Computed values

InGaZnO4 (amorphous), Zn atom (bonded to 4 O; 3.62 Å from the defect) at interstitial H (charge -1; as H on metal; nearest metals Zn at 1.6 Å, Ga at 1.8 Å, Ga at 2.7 Å, In at 3.1 Å and Ga at 3.3 Å) by DFT-r2SCAN (remark: not checked against measurements; a learned potential made the glass; usually not the lowest form at this charge; without the cell's charged background, about 0.2 eV higher per unit of positive charge; with the core hole its sign may differ) => Zn 1s XPS binding energy shift (initial-state approximation) referenced to the mean of all Zn sites in the defect-free film -0.27 eV, initial-state Zn 1s core-level binding energy shift relative to the same atom in the defect-free structure -0.07 eV
amorphous gallium zinc oxide with an atomic Ga:Zn ratio of 1:5, Zn atom (bonded to 4 O; 3.57 Å from the defect) at an O vacancy holding one H (charge +1; as H on metal; the missing O was bonded to 4 Zn; nearest metals Zn at 1.7 Å, Zn at 2.1 Å, Zn at 2.8 Å, Zn at 3.2 Å and Zn at 3.6 Å) by DFT-r2SCAN (remark: not checked against measurements; a learned potential made the glass; includes a lasting rearrangement of the glass; without the cell's charged background, about 0.2 eV higher per unit of positive charge; with the core hole its sign may differ) => Zn 1s XPS binding energy shift (initial-state approximation) referenced to the mean of all Zn sites in the defect-free film 0.05 eV, initial-state Zn 1s core-level binding energy shift relative to the same atom in the defect-free structure 0.20 eV
amorphous In-Ga-Zn oxide (In:Ga:Zn = 1:1:2), Zn atom (bonded to 4 O; 3.28 Å from the defect) at an O vacancy holding one H (charge -1; as H on metal; the missing O was bonded to 1 In and 2 Zn; nearest metals Zn at 1.9 Å, Zn at 2.3 Å, Zn at 2.9 Å, In at 2.9 Å and Zn at 3.3 Å) by DFT-r2SCAN (remark: not checked against measurements; a learned potential made the glass; it may ionize in a larger cell; metals trap two of the electrons, and in HSE06 such forms are almost never as stable as charge +1; includes a lasting rearrangement of the glass; without the cell's charged background, about 0.2 eV higher per unit of positive charge; with the core hole its sign may differ) => Zn 1s XPS binding energy shift (initial-state approximation) referenced to the mean of all Zn sites in the defect-free film 0.20 eV, initial-state Zn 1s core-level binding energy shift relative to the same atom in the defect-free structure 0.24 eV
amorphous 1:1:4 indium-gallium-zinc oxide, Zn atom (bonded to 5 O; to 4 O without the defect; 2.40 Å from the defect) at an O vacancy holding two H (charge +2; as one H on metal and a hydroxyl; the missing O was bonded to 4 Zn; nearest metals Zn at 2.0 Å, Zn at 2.3 Å, Zn at 2.3 Å, Zn at 2.3 Å and Zn at 3.5 Å) by DFT-r2SCAN (remark: not checked against measurements; a learned potential made the glass; without the cell's charged background, about 0.2 eV higher per unit of positive charge; with the core hole its sign may differ) => Zn 1s XPS binding energy shift (initial-state approximation) referenced to the mean of all Zn sites in the defect-free film 0.06 eV, initial-state Zn 1s core-level binding energy shift relative to the same atom in the defect-free structure 0.12 eV
amorphous 1:3:6 indium-gallium-zinc oxide, Zn atom (bonded to 5 O; to 4 O without the defect; 2.37 Å from the defect) at interstitial H (charge -1; as a hydroxyl; nearest metals Zn at 2.4 Å, Zn at 2.4 Å, In at 2.6 Å, Zn at 2.7 Å and Zn at 2.7 Å) by DFT-r2SCAN (remark: not checked against measurements; a learned potential made the glass; metals trap two of the electrons, and in HSE06 such forms are almost never as stable as charge +1; without the cell's charged background, about 0.2 eV higher per unit of positive charge; with the core hole its sign may differ) => Zn 1s XPS binding energy shift (initial-state approximation) referenced to the mean of all Zn sites in the defect-free film 0.00 eV, initial-state Zn 1s core-level binding energy shift relative to the same atom in the defect-free structure -0.25 eV
amorphous In-Ga-Zn oxide (In:Ga:Zn = 2:1:2), Zn atom (bonded to 4 O; 1.97 Å from the defect) at an O vacancy (charge 0; the missing O was bonded to 2 Ga and 1 Zn; nearest metals Ga at 1.4 Å, Ga at 1.7 Å, Zn at 2.0 Å, Zn at 3.0 Å and In at 3.2 Å) by DFT-r2SCAN (remark: not checked against measurements; a learned potential made the glass; with the core hole its sign may differ) => Zn 1s XPS binding energy shift (initial-state approximation) referenced to the mean of all Zn sites in the defect-free film 0.66 eV, initial-state Zn 1s core-level binding energy shift relative to the same atom in the defect-free structure 0.33 eV